Simulation summary

- intermediate of the gas-phase ligand exchange Ir(EtCp)(CO)2 + AlCl3 → IrCl(CO)2 + Al(EtCp)Cl2, singlet, with both the old and the new bonds: ωB97X-D3(BJ) Ir-C bond length (bond that breaks during the reaction) 2.39 angstrom, Mayer bond order (MBO) of the Ir–C bond cleaved during the reaction 0.74, Al-Cl bond length (bond that breaks during the reaction) 2.23 angstrom, Mayer bond order (MBO) of the Al–Cl bond cleaved during the reaction 0.76, r(Ir–Cl) for the bond made in the reaction 2.41 angstrom, MBO(Ir–Cl) for the bond formed during the reaction 0.42